First-principles data

| compound | theory | remark | calculated band-gap energy [eV] |
|---|---|---|---|
| matlockite-type praseodymium oxychloride | hybrid DFT (HSE06) | 4f levels left out | 5.99 |